First-principles data

| crystal | space group | system | functional | remark | result |
|---|---|---|---|---|---|
| glassy Y2Si2O7 | - | reaction Si-O + HF → Si-F + H-O of one molecule with one Si-O bond, at the bond with the lowest transition state found | rev-vdW-DF2 on r2SCAN+rVV10 geometries | barely checked against measurements; a learned potential made the glass; probably about 0.2 eV too low, to judge by coupled cluster on molecules; the search is unsure in glasses with a metal; the molecule may have easier ways to react; the attacked bond doesn't fully break; includes the molecule's move from another atom, where it may react more easily | activation barrier (from the molecule's lowest state beside the bond) 0.26 eV |
| Si-C bond rupture in the SiF3-CH2OH model cluster by acid hydrolysis with H3O⁺(aq), representing a pristine or plasma-processed low-k film | - | 3 further explicit waters, etchant at 1 mol/L, associative path | PBE0-D3(BJ)/SMD//B3LYP-D4 | this method missed its lab check; probably too high, as the hydronium must stay beside the bond | Gibbs energy of the reactant complex relative to the separated reactants (25 °C) 28.7 kJ/mol; Gibbs energy of the first transition state relative to the separated reactants (Si-O forms and 2 H transfers, 25 °C) 59.1 kJ/mol; Gibbs energy of the intermediate relative to the separated reactants (adduct, 25 °C) 40.5 kJ/mol; Gibbs energy of the second transition state relative to the separated reactants (Si-O forms, Si-C breaks and H transfer, 25 °C) 161.4 kJ/mol; Gibbs energy of the product complex relative to the separated reactants (25 °C) -67.4 kJ/mol |
| alpha-quartz SiO2 | P3221 | S on O's site next to interstitial F, charge 0, spin 1/2, about C1 symmetry, nucleus: O with 2 Si at 1.61 to 1.62 Å, 2.88 Å from the atom with the most spin | HSE06 | - | net p spin on the atom (in its PAW sphere) 0.016 electrons |
| amorphous InGaO_x (In/Ga = 1/2) | - | In atom (bonded to 6 O at 2.12 to 2.38 Å), defect-free, quenched sample 3 | HSE06 on r2SCAN geometries | such values missed their lab check, which had only other elements; a learned potential made the glass; the sign means little, as η is near 1 | quadrupole coupling C_Q of ¹¹⁵In 150 MHz |